{"formula": "Pca2₁ Hf0.25Zr0.75O2 with 6.25% Ce on the cation sites", "case": "zero stress, one Zr23Hf7Ce2O64 special quasirandom structure (SQS)", "xc": "DFT-HSE06", "average clamped static dielectric constant": 25.0, "static dielectric constant along the long a axis at fixed strain": 21.3, "ε22^S (static)": 26.8, "static dielectric constant along the polar c axis at fixed strain": 27.1}
{"formula": "Co-doped polar orthorhombic HfO2 (Pca2₁) with Co on 3.12% of cation sites and charge-compensating vacancies on 1.56% of O sites", "case": "zero stress, one Hf31CoO63 special quasirandom structure (SQS)", "xc": "DFT-PBEsol", "average clamped static dielectric constant": 22.2, "static dielectric constant along the long a axis at fixed strain": 19.9, "ε22^S (static)": 24.0, "static dielectric constant along the polar c axis at fixed strain": 22.7}
{"formula": "P42/nmc-phase Hf0.75Zr0.25O2 with 6.25% O-site vacancies left uncompensated", "case": "zero stress, one Hf24Zr8O60 special quasirandom structure (SQS)", "xc": "r2SCAN+rVV10", "remark": "this method missed its lab check; the cell is held, and may deform if free; linear only in small fields; functionals disagree widely", "average clamped static dielectric constant": 124.1, "ε_min^S (static, smallest principal value)": 19.3, "intermediate principal value of the clamped static dielectric tensor": 54.5, "largest principal static dielectric constant at fixed strain": 298.5}
{"formula": "ZrO2 with the monoclinic P21/c structure and dual cation substitution by Sc (6.25%) and Nb (6.25%)", "case": "zero stress, one Zr28Sc2Nb2O64 special quasirandom structure (SQS)", "xc": "r2SCAN+rVV10", "average clamped static dielectric constant": 20.6, "ε_min^S (static, smallest principal value)": 16.5, "intermediate principal value of the clamped static dielectric tensor": 21.8, "largest principal static dielectric constant at fixed strain": 23.4}
{"formula": "P21/c-ZrO2", "case": "coherent with the (101) plane of the polar phase at +3% biaxial strain, in its own most stable orientation", "xc": "DFT (LDA)", "remark": "not checked against measurements", "average clamped static dielectric constant": 19.8, "static permittivity normal to the film (at fixed strain, with its long axis at about 45° to the film's normal, its twofold axis in the film's plane and the normal within its obtuse angle)": 20.9, "average ion-clamped dielectric constant ε∞": 5.43, "ε_min^S (static, smallest principal value)": 17.0, "intermediate principal value of the clamped static dielectric tensor": 20.1, "largest principal static dielectric constant at fixed strain": 22.4}
{"formula": "Y-doped tetragonal (P42/nmc) Hf0.5Zr0.5O2 with Y on 6.25% of cation sites and compensating vacancies on 1.56% of O sites", "case": "polar-phase (001) in-plane lattice, ε∥ = -1%, this phase in its lowest-energy epitaxial orientation, single quasirandom Hf15Zr15Y2O63 supercell", "xc": "r2SCAN+rVV10", "remark": "this method missed its lab check", "average clamped static dielectric constant": 43.2, "static permittivity normal to the film at fixed strain, with its fourfold axis in the film's plane": 56.3, "ε_min^S (static, smallest principal value)": 20.0, "intermediate principal value of the clamped static dielectric tensor": 51.0, "largest principal static dielectric constant at fixed strain": 58.7}
{"formula": "TiO2 in the rutile structure with Ge occupying 6 of the Ti sites in 8 formula units", "case": "one quasi-random cell, stress-free, space group Imm2, the ideal rutile cell's axes a ≤ b, single domain at 0 K and fixed strain", "xc": "r2SCAN+rVV10 with PBEsol's Born charges and ε∞", "remark": "this method missed its lab check; functionals disagree over twofold along one direction; undoped rutile TiO2 comes out much too soft", "directionally averaged static relative permittivity εr": 35.6, "a-axis static dielectric constant": 44.7, "static dielectric tensor component εbb": 44.7, "static relative permittivity along the c axis": 17.5}
{"formula": "Y-doped monoclinic ZrO2 (P21/c) with Y on 18.8% of cation sites and charge-compensating vacancies on 4.69% of O sites", "case": "zero stress, one Zr26Y6O61 special quasirandom structure (SQS)", "xc": "DFT-PBEsol", "average clamped static dielectric constant": 19.5, "average ion-clamped dielectric constant ε∞": 5.00, "ε_min^S (static, smallest principal value)": 17.3, "intermediate principal value of the clamped static dielectric tensor": 20.0, "largest principal static dielectric constant at fixed strain": 21.3}
{"formula": "Hf0.5Zr0.5O2 with the tetragonal P42/nmc structure", "case": "polar-phase (001) in-plane lattice, ε∥ = -3%, this phase in its lowest-energy epitaxial orientation, single quasirandom Hf16Zr16O64 supercell", "xc": "DFT (LDA)", "remark": "the same calculation in r2SCAN+rVV10 missed its lab check", "average clamped static dielectric constant": 37.4, "static εzz at fixed strain (z along both the film normal and the fourfold axis)": 18.7, "ε_min^S (static, smallest principal value)": 18.7, "intermediate principal value of the clamped static dielectric tensor": 42.1, "largest principal static dielectric constant at fixed strain": 51.2}
{"formula": "P21/c monoclinic Hf0.5Zr0.5O2 with cation-site V (12.5%) and anion-site N (6.25%)", "case": "zero stress, one Hf14Zr14V4O60N4 special quasirandom structure (SQS)", "xc": "r2SCAN+rVV10", "average clamped static dielectric constant": 20.2, "ε_min^S (static, smallest principal value)": 16.5, "intermediate principal value of the clamped static dielectric tensor": 21.8, "largest principal static dielectric constant at fixed strain": 22.4}
{"formula": "polar orthorhombic (Pca21) ZrO2 with Y on 6.25% of the cation sites and F on 3.12% of the anion sites", "case": "stress-free, one quasi-random Zr30Y2O62F2 cell", "xc": "DFT-PBEsol", "average clamped static dielectric constant": 25.7, "static dielectric constant along the long a axis at fixed strain": 22.0, "ε22^S (static)": 27.9, "static dielectric constant along the polar c axis at fixed strain": 27.1}
{"formula": "anatase TiO2 supercell of 8 formula units with 1 In and 1 V substituting for Ti", "case": "lowest arrangement found, stress-free, space group Cmm2, the ideal anatase cell's axes a ≤ b, single domain at 0 K and fixed strain", "xc": "r2SCAN+rVV10 with PBEsol's Born charges and ε∞", "remark": "this method missed its lab check; the cell is polar, so this may be a frozen ferroelectric's response", "directionally averaged static relative permittivity εr": 60.1, "a-axis static dielectric constant": 116, "static dielectric tensor component εbb": 43.9, "static relative permittivity along the c axis": 19.9}
{"formula": "dual cation-doped m-Hf0.5Zr0.5O2 (P21/c) with Al on 6.25% and Gd on 6.25% of cation sites and charge-compensating vacancies on 3.12% of O sites", "case": "zero stress, one Hf14Zr14Al2Gd2O62 special quasirandom structure (SQS)", "xc": "r2SCAN+rVV10", "remark": "a more distorted form of the stress-free monoclinic phase is lower", "average clamped static dielectric constant": 18.4, "ε_min^S (static, smallest principal value)": 15.8, "intermediate principal value of the clamped static dielectric tensor": 18.9, "largest principal static dielectric constant at fixed strain": 20.7}
{"formula": "rutile TiO2 with 1 Al for Ti and 1 interstitial Li in 16 formula units", "case": "lowest arrangement found, stress-free, space group Cm, the ideal rutile cell's axes a ≤ b, single domain at 0 K and fixed strain", "xc": "DFT (LDA)", "remark": "the same calculation in r2SCAN+rVV10 missed its lab check; the rutile cell can't hold a distortion that may lower it; undoped rutile TiO2 comes out much too soft", "directionally averaged static relative permittivity εr": 99.5, "a-axis static dielectric constant": 77.5, "static dielectric tensor component εbb": 84.0, "static relative permittivity along the c axis": 137}
{"formula": "tetragonal (P42/nmc) Hf0.5Zr0.5O2 with Gd on 3.12% of the cation sites, Ga on 3.12% of the cation sites and compensating vacancies on 1.56% of the O sites", "case": "stress-free, one quasi-random Hf15Zr15GdGaO63 cell", "xc": "DFT-r2SCAN", "remark": "the same calculation in r2SCAN+rVV10 missed its lab check; the tetragonal cell is distorted, and is tetragonal only on average", "average clamped static dielectric constant": 43.5, "ε_min^S (static, smallest principal value)": 19.4, "intermediate principal value of the clamped static dielectric tensor": 42.3, "largest principal static dielectric constant at fixed strain": 68.9}
{"formula": "HfO2 with the monoclinic P21/c structure and dual cation substitution by Al (6.25%) and Ta (6.25%)", "case": "zero stress, one Hf28Al2Ta2O64 special quasirandom structure (SQS)", "xc": "r2SCAN+rVV10", "average clamped static dielectric constant": 17.9, "ε_min^S (static, smallest principal value)": 14.8, "intermediate principal value of the clamped static dielectric tensor": 18.7, "largest principal static dielectric constant at fixed strain": 20.2}
{"formula": "tetragonal (P42/nmc) Hf0.5Zr0.5O2 with Zn on 3.12% of the cation sites and compensating vacancies on 1.56% of the O sites", "case": "clamped to the polar phase's (001) plane at -2% biaxial strain, in its own lowest orientation, one quasi-random Zr16Hf15ZnO63 cell", "xc": "r2SCAN+rVV10", "remark": "this method missed its lab check; functionals disagree widely", "average clamped static dielectric constant": 49.4, "static εzz at fixed strain (z along both the film normal and the fourfold axis)": 18.7, "ε_min^S (static, smallest principal value)": 18.6, "intermediate principal value of the clamped static dielectric tensor": 53.2, "largest principal static dielectric constant at fixed strain": 76.3}
{"formula": "monoclinic Hf0.5Zr0.5O2 (P21/c) with uncompensated O vacancies on 3.12% of O sites", "case": "polar-phase (111) in-plane lattice, ε∥ = 0%, this phase in its lowest-energy epitaxial orientation, single quasirandom Hf16Zr16O62 supercell", "xc": "DFT-PBEsol", "remark": "not checked against measurements; the monoclinic phase is strongly distorted", "average clamped static dielectric constant": 25.7, "out-of-plane static dielectric constant at constant strain, long axis about 55° and twofold axis about 55° off the film normal, the normal lying in its acute angle": 22.3, "average ion-clamped dielectric constant ε∞": 5.60, "ε_min^S (static, smallest principal value)": 17.3, "intermediate principal value of the clamped static dielectric tensor": 24.1, "largest principal static dielectric constant at fixed strain": 35.6}
{"formula": "rutile TiO2", "case": "(101) film strained 25% of the way to the lattice of RhO2, space group P21/c, the ideal rutile cell's axes, single domain at 0 K and fixed strain", "xc": "DFT-PBEsol", "remark": "the same calculation in r2SCAN+rVV10 missed its lab check; a very soft mode makes the permittivity uncertain normal to the film; functionals disagree over twofold along one direction; its symmetry isn't settled; undoped rutile TiO2 comes out much too soft", "directionally averaged static relative permittivity εr": 590, "static out-of-plane permittivity": 950, "a-axis static dielectric constant": 408, "static dielectric tensor component εbb": 336, "static relative permittivity along the c axis": 1030}
{"formula": "perovskite-type SrTiO3 in which hafnium replaces 1 of the titanium atoms in 4 formula units", "case": "(110) epilayer with 0% strain along both in-plane directions, space group P1, referred to pseudocubic axes a ≤ b, monodomain, constant strain, 0 K", "xc": "r2SCAN+rVV10 with PBEsol's Born charges and ε∞", "remark": "this method missed its lab check; for one orientation of the dopants; the cell is polar, so this may be a frozen ferroelectric's response; omits the quantum motion that keeps real SrTiO3 non-polar", "directionally averaged static relative permittivity εr": 91.3, "static out-of-plane permittivity": 93.2, "a-axis static dielectric constant": 103, "static dielectric tensor component εbb": 112, "static relative permittivity along the c axis": 58.2}
{"formula": "monoclinic (P21/c) ZrO2 with Ta on 3.12% of the cation sites and N on 1.56% of the anion sites", "case": "stress-free, one quasi-random Zr31TaO63N cell", "xc": "DFT (LDA)", "average clamped static dielectric constant": 19.8, "ε_min^S (static, smallest principal value)": 16.0, "intermediate principal value of the clamped static dielectric tensor": 20.8, "largest principal static dielectric constant at fixed strain": 22.5}
{"formula": "polar orthorhombic Hf0.5Zr0.5O2 (S.G. 29, Pca21), 1.56% O site vacancies, uncompensated", "case": "(001) growth plane, 0% biaxial strain, disorder represented by a single quasi-random Hf16Zr16O63 supercell", "xc": "DFT-r2SCAN", "remark": "not checked against measurements", "average clamped static dielectric constant": 23.6, "film k value (static, out-of-plane, fixed strain)": 24.6, "average ion-clamped dielectric constant ε∞": 5.07, "static dielectric constant along the long a axis at fixed strain": 20.6, "ε22^S (static)": 25.6, "static dielectric constant along the polar c axis at fixed strain": 24.6}
{"formula": "tetragonal (P42/nmc) ZrO2 with Be on 3.12% of the cation sites and compensating vacancies on 1.56% of the O sites", "case": "clamped to the polar phase's (001) plane at 0% biaxial strain, in its own lowest orientation, one quasi-random Zr31BeO63 cell", "xc": "r2SCAN+rVV10", "remark": "this method missed its lab check; the tetragonal cell is distorted, and is tetragonal only on average", "average clamped static dielectric constant": 44.7, "static permittivity normal to the film at fixed strain, with its fourfold axis in the film's plane": 52.1, "ε_min^S (static, smallest principal value)": 19.5, "intermediate principal value of the clamped static dielectric tensor": 48.1, "largest principal static dielectric constant at fixed strain": 66.7}
{"formula": "coherent rutile TiO2/SiO2 multilayer with periodic (001) stacking", "case": "alternating 2 and 2 cation planes, relaxed to zero stress, space group P-421m, ideal rutile axes with a ≤ b, single-domain response at constant strain and 0 K", "xc": "r2SCAN+rVV10 with PBEsol's Born charges and ε∞", "remark": "this method missed its lab check; functionals disagree on whether it's polar; undoped rutile TiO2 comes out much too soft", "directionally averaged static relative permittivity εr": 165, "ε⊥(ω = 0) normal to the layers": 26.1, "a-axis static dielectric constant": 234, "static dielectric tensor component εbb": 234, "static relative permittivity along the c axis": 26.1}
{"formula": "oxygen-deficient, lanthanum-doped ZrO2 in the tetragonal P42/nmc structure (compensating vacancies on 1.56% of O sites, dopants on 6.25% of cation sites and filling one by one the adjacent cation layers stacked along b of the polar cell)", "case": "Zr30La2O63 supercell, zero stress", "xc": "DFT-HSE06", "remark": "the same calculation in r2SCAN+rVV10 missed its lab check; the tetragonal cell is distorted, and is tetragonal only on average", "average clamped static dielectric constant": 46.0, "ε_min^S (static, smallest principal value)": 22.9, "intermediate principal value of the clamped static dielectric tensor": 48.5, "largest principal static dielectric constant at fixed strain": 66.6}
{"formula": "gallium and niobium co-doped tetragonal-phase Hf0.5Zr0.5O2 (P42/nmc), at 12.5% and 12.5% of cation sites, respectively", "case": "zero stress, one Hf12Zr12Ga4Nb4O64 special quasirandom structure (SQS)", "xc": "DFT-HSE06", "remark": "the same calculation in r2SCAN+rVV10 missed its lab check; the tetragonal cell is distorted, and is tetragonal only on average", "average clamped static dielectric constant": 39.9, "ε_min^S (static, smallest principal value)": 18.3, "intermediate principal value of the clamped static dielectric tensor": 46.9, "largest principal static dielectric constant at fixed strain": 54.7}
{"formula": "gadolinium- and titanium-doped Pca2_1 HfO2 with the two dopants on 6.25% and 3.12% of the cation sites respectively and 1.56% of the O sites vacant for charge compensation", "case": "zero stress, one Hf29Gd2TiO63 special quasirandom structure (SQS)", "xc": "r2SCAN+rVV10", "average clamped static dielectric constant": 22.5, "static dielectric constant along the long a axis at fixed strain": 19.3, "ε22^S (static)": 23.5, "static dielectric constant along the polar c axis at fixed strain": 24.6}
{"formula": "polar orthorhombic (Pca21) Hf0.5Zr0.5O2 with Sc on 12.5% of the cation sites and Nb on 12.5% of the cation sites", "case": "zero stress, one Hf12Zr12Sc4Nb4O64 special quasirandom structure (SQS)", "xc": "DFT (LDA)", "average clamped static dielectric constant": 24.4, "static dielectric constant along the long a axis at fixed strain": 21.8, "ε22^S (static)": 26.7, "static dielectric constant along the polar c axis at fixed strain": 24.6}
{"formula": "Al-doped rutile TiO2 with 2 Al replacing Ti and 1 O vacancy per 8 formula units", "case": "lowest arrangement found, (101) film strained 50% of the way to the lattice of MoO2, space group P1, the ideal rutile cell's axes, single domain at 0 K and fixed strain", "xc": "DFT (LDA)", "remark": "the same calculation in r2SCAN+rVV10 missed its lab check; undoped rutile TiO2 comes out much too soft", "directionally averaged static relative permittivity εr": 45.6, "static out-of-plane permittivity": 61.8, "a-axis static dielectric constant": 27.4, "static dielectric tensor component εbb": 29.5, "static relative permittivity along the c axis": 79.8}
{"formula": "MgO with the sodium chloride structure", "case": "(111) film clamped to the lattice of VN, space group R-3m, pseudocubic axes a ≤ b ≤ c, single domain at 0 K and fixed strain", "xc": "DFT-PBEsol", "remark": "not checked against measurements; r2SCAN+rVV10 misses the rise in permittivity seen in real (Be,Mg)O films", "directionally averaged static relative permittivity εr": 8.74, "static out-of-plane permittivity": 8.79, "a-axis static dielectric constant": 8.74, "static dielectric tensor component εbb": 8.74, "static relative permittivity along the c axis": 8.74}
{"formula": "aluminum- and cerium-doped Pca2_1 ZrO2 with the two dopants on 6.25% and 3.12% of the cation sites respectively and 1.56% of the O sites vacant for charge compensation", "case": "zero stress, one Zr29Al2CeO63 special quasirandom structure (SQS)", "xc": "r2SCAN+rVV10", "average clamped static dielectric constant": 27.0, "static dielectric constant along the long a axis at fixed strain": 21.6, "ε22^S (static)": 27.9, "static dielectric constant along the polar c axis at fixed strain": 31.6}
{"formula": "Ge-doped tetragonal Hf0.5Zr0.5O2 (P42/nmc) with 6.25% of the cation sites substituted", "case": "polar-phase (001) in-plane lattice, ε∥ = -1%, this phase in its lowest-energy epitaxial orientation, single quasirandom Hf15Zr15Ge2O64 supercell", "xc": "DFT-r2SCAN", "remark": "the same calculation in r2SCAN+rVV10 missed its lab check; the tetragonal cell is distorted, and is tetragonal only on average", "average clamped static dielectric constant": 37.6, "static permittivity normal to the film at fixed strain, with its fourfold axis in the film's plane": 44.2, "ε_min^S (static, smallest principal value)": 18.3, "intermediate principal value of the clamped static dielectric tensor": 43.3, "largest principal static dielectric constant at fixed strain": 51.1}